DFT results

| Crystal | Space group | Case | Theory | Remark | Result |
|---|---|---|---|---|---|
| Cr2Sn2S5 | C2/m | - | r²SCAN+rVV10 | the magnetic order is undecided | maximum on-site magnetic moment 2.89 μ_B; spontaneous magnetization 0.34 T; energetic preference for ferromagnetism over the lowest-lying alternative ordering 0.0 meV per magnetic atom |
| MoPNSe3 | C2/m, No. 12 | - | r²SCAN+rVV10 | - | ρ_calc 5.30 g/cm3; energy above the convex hull of competing phases 66 meV/atom; E_coh 4.19 eV per atom |
| Co2TiIn | P63/mmc | (11-20) surface | r2SCAN meta-GGA | - | surface energy 1.87 J m-2 |
| Co3Ga2 | P4/mmm | - | r²SCAN+rVV10 | - | ρ_calc 9.15 g/cm3; energy above the convex hull of competing phases 20 meV/atom; E_coh 4.36 eV per atom; density of states at the Fermi level 0.51 per eV per atom |